Task: estimate the DFT (r2SCAN) result for the tetragonal Ag$_2$Pd$_5$Zr(100) surface in I4/mmm (8.1 Å thick film).
Answer: nearest-neighbor distance averaged over all atoms 2.728 angstrom, vertical distance between the film's topmost and bottommost nuclei 6.251 angstrom and min. internuclear distance 2.657 angstrom